| Formula | Space group | System | Theory | Remark | Result |
|---|---|---|---|---|---|
| bilayer of α-In2Se3 (fourfold side up) on α-In2Se3 (fourfold side down) midway between AbBcA BcAaB and AbBcA CaBbC stacking | - | anion positions in capital letters, lowest atomic plane first | DFT (LDA) | not checked against measurements | energy relative to AbBcA BcAaB stacking 36.40 meV per unit cell; d_int (distance between the layers' facing atomic planes) 2.938 Å |
| CrBr3⁺ + Br + 2e⁻ channel in electron ionization of gaseous CrBr4 | - | - | B2GP-PLYP-D3(BJ)//ωB97X-D3(BJ) | not checked against measurements; the double hybrid and the other functionals disagree; spin-contaminated; a ground state's spin is unsure | thermochemical threshold Eth(0 K) 12.43 eV |
| Sr-substituted polar orthorhombic Hf0.5Zr0.5O2 with Sr on 3.12% of cation sites and 1.56% of the O sites vacant to compensate it | - | (001) film with εxx = εyy = -1% in the film plane, one quasirandom Zr16Hf15SrO63 supercell, monodomain, index 1 for the long axis, index 3 for the polarization direction relative to fluorite | DFT-PBEsol | not checked against measurements | C44 85 GPa; C55 85 GPa; C66 121 GPa |
| aqueous [Ga(OH)3-NH2]⁻ | - | reactant state, dash marks the bond to be attacked | ωB97M-V/SMD//B3LYP-D4 | continuum solvation is poor at so high a charge | WBI of the Ga–N bond to the leaving group 0.75; IAO partial charge of the central Ga 1.28 e; IAO charge on the leaving N -1.07 e; highest occupied MO energy -9.081 eV; LUMO energy level (E_LUMO, potentially a diffuse state) 0.634 eV |
| amorphous In-Zn mixed oxide with a molar In-to-Zn ratio of 1:1 | - | Zn atom (bonded to 4 O; to 5 O without the defect; 2.66 Å from the defect) at an O vacancy holding two H (charge +2; as one H on metal and a hydroxyl; the missing O was bonded to 4 In; nearest metals In at 1.9 Å, In at 2.2 Å, In at 2.3 Å, In at 2.3 Å and Zn at 3.5 Å) | DFT-r2SCAN | not checked against measurements; a learned potential made the glass; without the cell's charged background, about 0.2 eV higher per unit of positive charge; with the core hole its sign may differ | initial-state Zn 1s core-level shift (CLS) from the mean Zn binding energy in the defect-free film 0.38 eV; initial-state ΔBE(Zn 1s) vs. the same atom without the defect 0.16 eV |
| Si0.5Ge0.5(100)-2×1 surface with one chlorine atom bonded to each end of every dimer | - | reaction Cl* + Ge2H6 → H* + GeH2(GeH3)Cl, simulation cell cross-section 1.22 nm² | optB88-vdW//r2SCAN+rVV10 | r2SCAN+rVV10 missed its lab check on barriers; a lower path may exist; a lower, reacted state exists; one random arrangement of the alloy | activation barrier from the adsorbed state 1.26 eV |
| an interstitial N2 molecule in amorphous Ga2O3 | - | at a site beside a void where it rests at charge 0 as an N2 molecule, with N bonded to no metal, and N bonded to no metal, Fermi level at the conduction band minimum, against N2 gas | DFT-HSE06 | a learned potential made the glass; not checked against measurements; without dispersion; one site in one model | formation energy at charge 0 1.70 eV |
| a parallel bilayer of PtSe2 with its upper layer shifted 5/12 of the cell's long diagonal from AbC CaB stacking | - | sites lettered from the bottom, anions in capitals, AbC AbC is at 1/3 | r2SCAN+rVV10 | not checked against measurements | stacking energy relative to AbC AbC 18.51 meV per unit cell; d_int (distance between the layers' facing atomic planes) 3.025 Å |
| dissociative (e,2e) reaction of gas-phase CoBr yielding Co⁺ and atomic Br | - | - | CCSD(T)//ωB97X-D3(BJ) | not checked against measurements; includes a large, rough spin-orbit shift | thermochemical threshold Eth(0 K) 10.90 eV |
| Tl11Cd2Cs5 | Amm2, #38 | structure optimized with r2SCAN, axes chosen so that b > c > a | r2SCAN+SOC + Boltzmann transport with a constant relaxation time | the same calculation in r2SCAN missed its lab check on Hall coefficients for a constant mean free path; so anisotropic that a polycrystal's value can lie far from the mean | ordinary low-field Hall coefficient RH for B ∥ a at 295 K (negative for electrons) 186 ×10⁻¹⁰ m³/C; ordinary RH at 295 K (H ∥ b, low-field limit, negative if electron-like) 116 ×10⁻¹⁰ m³/C; RH (ordinary, B → 0, B ∥ c, T = 295 K, negative if electron-like) 117 ×10⁻¹⁰ m³/C; orientationally averaged weak-field ordinary Hall coefficient at 295 K 140 ×10⁻¹⁰ m³/C |
| silicon | - | Cr_i center, ground-state configuration in each charge state | DFT-HSE06 | - | formation energy relative to the unstrained crystal at -1.5% hydrostatic volume strain, charge +1, Fermi energy at the valence band edge 83 meV; formation energy relative to the unstrained crystal at +1.5% hydrostatic volume strain, charge +1, Fermi energy at the valence band edge -80 meV; change in defect formation energy at -2% biaxial strain in the (001) plane for charge state +1, with the Fermi level at the VBM 233 meV; change in defect formation energy at +2% biaxial strain in the (001) plane for charge state +1, with the Fermi level at the VBM 33 meV; formation energy relative to the unstrained crystal at -1% strain under [110] uniaxial stress, charge +1, Fermi energy at the valence band edge 105 meV; formation energy relative to the unstrained crystal at +1% strain under [110] uniaxial stress, charge +1, Fermi energy at the valence band edge 7 meV |
| non-crystalline InGaZnO4 formed by cooling at 270 kelvin per picosecond | - | O atom (neighbours Ga at 1.78 Å (which has 3 O), Ga at 1.90 Å (4 O), In at 2.26 Å (5 O); 2.83 Å from the defect) at an O vacancy (charge +2; the missing O was bonded to 1 In, 1 Ga and 2 Zn; nearest metals In at 2.2 Å, Ga at 2.4 Å, Zn at 2.4 Å, Zn at 2.5 Å and In at 3.6 Å), 1 eV broadening, energies calibrated against the measured ZnO peak | r2SCAN with a full core hole | not checked against measurements; a learned potential made the glass | X-ray absorption cross-section σ at O K-edge peak 1 of 4 0.40 Mb; X-ray absorption cross-section σ at the 2nd of 4 O K-edge peaks 0.91 Mb; O K-edge absorption cross section at the 3rd of 4 peaks 1.00 Mb; σ_peak (O K-edge, peak 4 of 4) 0.45 Mb |
| protonolysis reaction Rh(CH2CHCH2)(CO)2(g) + HCl(g) → RhCl(CO)2(g) + CH3CHCH2(g) | - | - | ωB97M-V//ωB97X-D3(BJ) | this method missed its lab check on activation energies; a lower saddle may exist | activation enthalpy ΔH‡ at 298 K for the singlet pathway from isolated reactants 70.2 kJ/mol |
| a-SiO2 with a surface OH coverage of 4.1 per nm² | - | diethyl disulfide adsorbed, surface cell area 1.45 nm², p = 10 Pa | transition-state theory on ωB97M-V//r2SCAN+rVV10 | not checked against measurements; one patch of a glass that a learned potential made; the slab has a lower form | log10 of the equilibrium fractional coverage of the molecular (non-dissociated) precursor state at 250 °C, ignoring its reactions -3.6 |
| non-crystalline In–Ga–Zn oxide with [In]:[Ga]:[Zn] = 1:3:6 | - | Ga atom (with a share of the trapped electrons; neighbours O at 1.86, 1.89 and 1.91 Å; nearest metal Ga at 2.50 Å; 1.34 Å from the defect) at an O vacancy (charge 0; the missing O was bonded to 2 Ga and 1 Zn; nearest metals Ga at 1.3 Å, Ga at 1.7 Å, Zn at 2.3 Å, Ga at 3.1 Å and Zn at 3.1 Å) | DFT-r2SCAN | not checked against measurements; a learned potential made the glass; with the core hole its sign may differ | initial-state Ga 1s core-level shift (CLS) from the mean Ga binding energy in the defect-free film 0.07 eV; initial-state ΔBE(Ga 1s) vs. the same atom without the defect 0.10 eV |
| monoclinic (P21/c) ZrO2 with La on 3.12% of the cation sites and F on 1.56% of the anion sites | - | stress-free, one quasi-random Zr31LaO63F cell | r2SCAN+rVV10 | - | lattice parameter β of the monoclinic cell 99.0 °; unit-cell volume per cation site 35.44 Å³ |